{"compound": "GaIn₃Se₄", "space_group": "Cm", "system": "isolated sheet, 2-layer", "method": "MACE-MPA-0+D3(BJ) (machine-learned potential)", "cleavage energy [J/m²]": 0.27}
{"compound": "BiSbS₃", "space_group": "R3m", "system": "isolated sheet, 3-layer", "method": "PBE+D3(BJ)", "cleavage energy [J/m²]": 0.36}
{"compound": "As₄S₃Se₃", "space_group": "Cm", "system": "isolated sheet, 1-layer slab", "method": "PBE+D3(BJ)", "cleavage energy [J/m²]": 0.45}
{"compound": "SnVS₄", "space_group": "C2/m", "system": "isolated sheet, 1-layer slab", "method": "PBE+D3(BJ)", "cleavage energy [J/m²]": 0.43}
{"compound": "In₂Zn₂S₅", "space_group": "P6₃mc", "system": "isolated sheet, 1-layer slab", "method": "PET-OMAD-S+D3(BJ) (machine-learned potential)", "cleavage energy [J/m²]": 0.98}
{"compound": "sodium tetrachlorobismuthate", "space_group": "C2/m", "system": "isolated sheet, 1-layer slab", "method": "DFT-LDA", "cleavage energy [J/m²]": 0.22}
{"compound": "InGaS2", "space_group": "R3m", "system": "sheet, 4 layers", "method": "DFT-LDA", "cleavage energy [J/m²]": 0.19}
{"compound": "FeTiCl₆", "space_group": "R3", "system": "isolated sheet, 1-layer slab", "method": "rev-vdW-DF2", "cleavage energy [J/m²]": 0.24}